A sheet of CdHgBr4 (+3.2% uniaxial strain in its plane, at right angles to a shortest lattice vector, other dimensions held) was studied in PBE+D3(BJ), where its ionisation energy equals 7.08 eV.

Within DFT-r2SCAN, a sheet of SnSe2 is found to have an ionisation energy of 6.39 eV.